| Formula | System | Functional | Remark | Gibbs energy ΔG of transition state 3 (hydrogen transfer step) with respect to infinitely separated reactants at 25 °C [kJ mol⁻¹] |
|---|---|---|---|---|
| the aqueous cleavage of the Si-Si bond of SiF-Si across the dimer of a nine-atom cage cut from Si(100) and capped with H (a cluster model of silicon) by HF | 3 further explicit waters, etchant at 1 mol/L, associative path | r2SCAN-D4/SMD//B3LYP-D4 | this method missed its lab check; in ωB97M-V/SMD it lies below a neighboring minimum, so is no barrier from that side | 46.2 |